DFT results

## TiSn3S8 in R-3m
DFT (r2SCAN) results
formation enthalpy: -0.70 eV atom⁻¹

## FeOsBaO6 in P-31m
hybrid DFT (HSE06) results
magnetic moment: 0.35 μB/atom

## ordered Mg0.5Cd0.5Zn2Rh4Sn in I4/mmm
r2SCAN+D3(BJ)-ATM+SOC results
atomic volume: 14.5 Å3/atom

## HgCdBeSe3 in P3m1, under biaxial strain of +0.5% in the (0001) plane
DFT (r2SCAN) results
electron effective mass: 0.09 m_0